First-principles data

At the r2SCAN on HSE06 geometries level, a vacancy of O next to a vacancy of Y in cubic Y2O3 (Ia-3) (charge -2, spin 1/2, on the Y site with 6 O at a mean 2.28 Å, about C1 symmetry, nucleus: O with 4 Y at 2.23 to 2.38 Å, 2.25 Å from the atom with the most spin) (remark: in a test radical the isotropic part was over 25% off the all-electron value) shows an isotropic ¹⁷O hyperfine coupling a of -10.2 MHz and an axial ¹⁷O hyperfine coupling b (A∥ = a + 2b) of -1.63 MHz.

At the harmonic transition-state theory on rev-vdW-DF2 level, the reaction Ru(C6H6)(chd)* → Ru(cyclo[CH2CHCHCHCHCH])(C6H6)* + H* on Al/Ru-terminated RuAl(110) (chd: 1,3-cyclohexadiene) (remark: this method missed its lab check on barriers; the barrier may be too low, as DFT didn't follow the whole path) shows a log10 of the forward rate constant in s⁻¹ (200 °C) of 7.5, a log10 of the forward rate constant in s⁻¹ (300 °C) of 8.4, a log10 of the forward rate constant in s⁻¹ (400 °C) of 9.0 and a log10 of the reaction probability per collision from the gas (300 °C) of -0.1.

According to PBEsol, the band of the bend of OH bonded to Si (mixed with the Si-O stretch of OH bonded to Si; one mode per cell) at the reacting site after the step O-MoCl4* + H2S → O-MoCl3(SH)* + HCl (earlier: MoCl5 binds at O-H and loses Cl as HCl) on Q³ α-cristobalite SiO2(101) surface (4.9 SiOH nm⁻²) (cell area 1.6 nm²) (remark: not checked against measurements; the product may have lower forms) has an infrared intensity (per cell, field normal to the surface) of 15 km/mol.

According to HSE06, Al on Si's site next to Si on C's site in 4H-SiC (P63mc) (4H polytype, charge 0, spin 1/2, on the quasi-cubic site of C and the quasi-cubic site of Si, about C3v symmetry, nucleus: Si with 4 C at 1.87 to 1.92 Å, 4.73 Å from the atom with the most spin, mean of 3 alike) (remark: the isotropic part lacks core polarization) has an isotropic ²⁹Si hyperfine coupling a of -10.9 MHz and an axial ²⁹Si hyperfine coupling b (A∥ = a + 2b) of -2.44 MHz.

According to HISS, an O vacancy with added F near the interface of orthorhombic Hf0.5Zr0.5O2(100) on amorphous SiO2 (1.8 Å into the orthorhombic Hf0.5Zr0.5O2 from interface 1) (remark: one site in one model; shallow levels aren't counted) has a stable charge with the Fermi level at the VBM of orthorhombic Hf0.5Zr0.5O2 of 1 e and a stable charge with the Fermi level at the CBM of orthorhombic Hf0.5Zr0.5O2 of 0.00 e.

According to r2SCAN-D4/SMD//B3LYP-D4, silicon nitride Si-N scission by OH⁻ with N(CH3)4⁺ (aqueous, cluster model Si(NHSiH3)2(NH2)-NHSiH3) (explicit solvation by 3 extra waters, 1 molar etchant in preassociated form, associative channel) (remark: this method missed its lab check; in ωB97M-V/SMD it lies below a neighboring minimum, so is no barrier from that side) has a Gibbs energy of the third transition state relative to the separated reactants (Si-N breaks, 25 °C) of 38.7 kJ/mol.

According to rev-vdW-DF2, Al(CH3)3 adsorbed on Al-terminated Al3Ta(110) precovered with 3.6 N(CH3)2 per nm² (1.4 nm² cell) (remark: this method missed its lab check on clean surfaces; it may split as it lands) has an adsorption energy (negative if bound) of -0.52 eV.

According to r²SCAN, polar orthorhombic ZrO2 (space group 29) with cation-site Sr at 6.25% and compensating O vacancies on 3.12% of the O sublattice ((111) thin film, -2% epitaxial strain, one Zr30Sr2O62 SQS supercell, lowest unconstrained path found for ferroelectric switching of 32 f.u.) (remark: not checked against measurements; the path passes a structure below both polar states) has a switching barrier of 21.4 meV per formula unit.

According to r²SCAN, the N_i–Sc_Ga pair in gallium nitride (charge +2, Cs symmetry, local vibrational mode: the 2nd highest of 3, in a phonon gap) (remark: its lab check passed, but had no case like this) has an isotope shift of the harmonic wavenumber (¹⁵N in place of ¹⁴N at the defect's N) of -7.1 cm-1 and an isotope shift of the harmonic wavenumber (¹⁵N in place of ¹⁴N at an N 1.18 Å from the defect's N) of -6.0 cm-1.

At the DD-RSH-CAM level, a H_i center in zinc-blende ZnS shows a distance from the H atom to its nearest neighbour, S (charge +1) of 1.34 Å and a distance from the H atom to its nearest neighbour, Zn (charge -1) of 1.84 Å.

At the rev-vdW-DF2//r2SCAN+rVV10 level, the etch step (*Ge)(*GeH)Ge(OH)2 + H2O(g) → (*GeH)Ge(OH)3 + *GeH (H2O breaking the Ge-Ge back bond; once the site has reacted with 1 H2O) on Ge(110) with a single hydrogen atom chemisorbed on each first-layer germanium atom (1.36 nm² surface cell) (remark: not checked against measurements) shows an adsorption energy before reaction (negative if bound) of -0.45 eV and a reaction energy (from the separated reactants to the product) of -0.35 eV.

According to harmonic transition-state theory on r2SCAN+rVV10//rev-vdW-DF2, the reaction Rh(acac)(CO)2* → Rh(CH3C(O)CHC(CH2)O)(CO)2* + H* on Rh(111) precovered with 5.1 C2H5 per nm² (1.57 nm² cell, acac: acetylacetonate) (remark: the same calculation in rev-vdW-DF2 missed its lab check on clean surfaces' barriers; the barrier may be too high, as the path starts above the reactants' lowest state; the slab's lower magnetic state isn't used; may be too fast, as any rise to the separated fragments isn't counted) has a log10 of the forward rate constant in s⁻¹ (200 °C) of -8.5, a log10 of the forward rate constant in s⁻¹ (300 °C) of -4.9, a log10 of the forward rate constant in s⁻¹ (400 °C) of -2.3 and a log10 of the reaction probability per collision from the gas (300 °C, if the layer doesn't block it) of -5.3.

According to HSE06, an O vacancy near the interface of orthorhombic HfO2(100) on amorphous Al2O3 (layer: amorphous Al2O3, distance from interface 2: 0.1 Å, bonded atoms: 2 Al + 2 Hf) (remark: one site in one model; the glass itself may hold the carrier; this method missed its lab check) has a transition level above valence band of orthorhombic HfO2 (0/-1) of 5.37 eV, a transition level below conduction band of orthorhombic HfO2 (0/-1) of 0.66 eV, a transition level above valence band of amorphous Al2O3 (0/-1) of 4.87 eV, a transition level below conduction band of amorphous Al2O3 (0/-1) of 0.56 eV, a transition level above valence band of orthorhombic HfO2 (-1/-2) of 5.47 eV and a transition level below conduction band of orthorhombic HfO2 (-1/-2) of 0.56 eV.

According to r²SCAN, the 48 In atoms in amorphous In-Ga oxide (In:Ga = 2:1) (defect-free, quenched sample 7) (remark: such values missed their lab check, which had only other elements; a learned potential made the glass) has a mean size of the quadrupole coupling C_Q of ¹¹⁵In (over all) of 206 MHz, a mean size of the quadrupole coupling C_Q of ¹¹⁵In (over the 13 bonded to 5 O) of 200 MHz and a mean size of the quadrupole coupling C_Q of ¹¹⁵In (over the 32 bonded to 6 O) of 213 MHz.

At the RPBE//r2SCAN+rVV10 level, the reaction Ta(NMe2)5 → Ta(NMe2)4* + NMe2* (dissociative adsorption) on bare TiN(100) (1.16 nm² cell) (remark: not checked against measurements; the path was followed in a higher electronic state) shows a reaction energy (from the separated reactants to the product) of 2.70 eV.

At the r²SCAN level, an O atom (bonded to 3 Zn; to 4 Zn without the defect; 1.54 Å from the defect) at interstitial H (charge +1; as a hydroxyl; nearest metals Zn at 2.2 Å, Zn at 2.4 Å, Zn at 2.5 Å, Zn at 2.6 Å and Zn at 3.0 Å) in amorphous InZnO_x (In/Zn = 1/5) (remark: such values missed their lab check; a learned potential made the glass; includes a lasting rearrangement of the glass; the sign means little, as η is near 1) shows a quadrupole coupling C_Q of ¹⁷O of -2.35 MHz and a field-gradient asymmetry η of 0.98.